Calculated properties

| Compound | Symmetry | Case | Method | Result |
|---|---|---|---|---|
| (11-20) Ti2CN surface | R-3m | 6.0 Å film | r2SCAN meta-GGA | surface energy γ 3.4 J/m^2 |
| ordered MoS1.5Se0.5 | P-3m1 | neutral interstitial Mo, 36-atom cell | PBE+D3(BJ) | maximum change in position of a host atom 1.494 Å |
| P | - | sheet | HSE06@PBE | calculated maximum gap around the Fermi energy 2.701 eV; calculated E_LUMO − E_HOMO 2.701 eV |
| Li3PS4 | I-42m | - | SevenNet-0+D3(BJ) (machine-learned potential) | cell volume per atom 19 A^3/atom |